DFT results

α-MgSO4 | r²SCAN | Hill shear modulus 58.12 GPa | E_VRH 140.3 GPa | largest normal-mode wavenumber at the simulation cell's Brillouin-zone center 1244 cm^-1 | ν_VRH 0.207 | v_L (polycrystal) 7.177 km/s | transverse acoustic velocity v_T in polycrystalline form 4.362 km/s
Cs4AuLiAs2 (C2/m) | PBEsol | Hill shear modulus 6.34 GPa | E_VRH 16.94 GPa | ν_VRH 0.337 | v_L (polycrystal) 2.211 km/s | transverse acoustic velocity v_T in polycrystalline form 1.096 km/s